First-principles data

DFT (r2SCAN) run on CaMnSn (space group P-62m) finished: crystal density = 4.82 g/cm³, E_compound − E_competing phases = 59 meV per atom, cohesive energy per atom = 3.34 eV atom⁻¹, DOS at EF = 0.06 per eV per atom
DFT-PBE run on Pa2RuSb4 (space group P-4m2) finished: volume per atom = 25.4 Å^3/atom
DFT (r2SCAN) run on SnRuS (space group Pmn21) finished: crystal density = 7.70 g/cm³, E_compound − E_competing phases = 30 meV per atom, cohesive energy per atom = 4.57 eV atom⁻¹, DOS at EF = 0.08 per eV per atom
DFT (r2SCAN) run on UTc2Si2 (space group I4/mmm) finished: net magnetic moment μ = 0.44 μB per atom
r2SCAN+rVV10 run on HfBe4C3 (space group P-3m1) finished: shear modulus = 155.9 GPa, Young modulus = 372 GPa
r2SCAN+U fit to orders run on NiTcO3 (space group R3c) finished: magnon bandwidth from energy mapping = 114 meV, Weiss constant from a fit to ordered spin states = -583 K, magnon velocity vm by energy-mapping analysis = 28.2 km/s, T_N^MF (total-energy mapping) = 533 K
DD-RSH-CAM with spin-orbit coupling run on K2PdH4 (space group I4/mmm) finished: calculated VBM–CBM gap = 5.99 eV
r2SCAN+rVV10 run on BaSrHf2Te6 (space group Pmn21) finished: formation energy from the elements = -1.39 eV atom⁻¹
DFT (r2SCAN) run on Mo3MnCo2B4 (space group Pmm2) finished: volume per atom = 9.9 Å^3/atom
hybrid DFT (HSE06) run on PbAu2F8 (space group I4/m) finished: net magnetic moment μ = 0.00 μB per atom
G0W0 from HSE06 run on LiV3O6 (space group P1) finished: G0W0/HSE06 lowest spin-allowed direct bandgap = 2.00 eV, spin splitting of the conduction band edge (HSE06+G0W0) = 0.63 eV, G0W0 quasiparticle band gap with an HSE06 starting point = 1.90 eV, valence band edge spin splitting (HSE06+G0W0) = 2.65 eV
DFT (r2SCAN) run on LuYAu (space group Pnma) finished: formation energy from the elements = -0.72 eV atom⁻¹